First-principles data

The reaction N-H* + Ru(tmm)(CO)3 → N-Ru(CO)3(tmm·H)* (Ru(tmm)(CO)3 = tricarbonyl(trimethylenemethane)ruthenium) at a full inhibitor layer of benzenethiol (bound by PhSH + NH2* → C6H5S* + NH3; 3.4 per nm²) on amorphous Si3N4 with 4.3 NH2 and 4.3 NH per nm² (1.16 nm² cell, gas at 10 Pa) was studied in transition-state theory on optB88-vdW//r2SCAN+rVV10 (remark: not checked against measurements; from a constrained structure, not a true saddle; its edge-sharing tetrahedra may be unusually reactive; one patch of a glass that a learned potential made; the final products' energy is unknown; the slab has a lower form; with estimated vibrations), where its log10 of the net rate per site in s⁻¹, ignoring competing reactions (150 °C) equals -39.9, its log10 of the net rate per site in s⁻¹, ignoring competing reactions (250 °C) equals -32.4 and its log10 of the net rate per site in s⁻¹, ignoring competing reactions (350 °C) equals -27.3.

Within transition-state theory on ωB97M-V//r2SCAN+rVV10, the reaction Mo(C6H6)(C6H6·H)* + H2 → MoH(C6H6)* + C6H6·H2 on amorphous SiO2 with 4.1 OH per nm², carrying the product of O-H* + Mo(C6H6)2 → O-Mo(C6H6)(C6H6·H)* (1.45 nm² cell, gas at 10 Pa) (remark: not checked against measurements; a lower path may exist; one patch of a glass that a learned potential made; the precursor's own reaction is doubtful; the saddle covers only part of the step; the slab has a lower form) is found to have a log10 of the net rate per site in s⁻¹, ignoring competing reactions (150 °C) of -9.5, a log10 of the net rate per site in s⁻¹, ignoring competing reactions (250 °C) of -6.5, a log10 of the net rate per site in s⁻¹, ignoring competing reactions (350 °C) of -4.9 and a log10 of the net rate per site in s⁻¹, ignoring competing reactions (450 °C) of -3.8.

Within transition-state theory on r2SCAN+rVV10, the reaction HfCp(NMe2)3 → Hf(C5H5)(NMe2)2* + NMe2* (HfCp(NMe2)3 = (cyclopentadienyl)tris(dimethylamido)hafnium) at a full inhibitor layer of ethanol (bound by EtOH → C2H5O* + ½ H2; 5.7 per nm²), less one molecule per cell, on bare Ru(0001) (1.57 nm² cell, gas at 10 Pa) (remark: not checked against measurements; a product has no bond to the surface, and might desorb; an unconfirmed saddle; the inhibitors move aside, over an unknown barrier; with estimated vibrations) is found to have a log10 of the net rate per site in s⁻¹, ignoring competing reactions (150 °C) of -14.3, a log10 of the net rate per site in s⁻¹, ignoring competing reactions (250 °C) of -12.9 and a log10 of the net rate per site in s⁻¹, ignoring competing reactions (350 °C) of -12.0.